Computed values

Compound; Space group; Method; Atomic volume [Å³/atom]
SrSb; P63/mmc, #194; r2SCAN; 37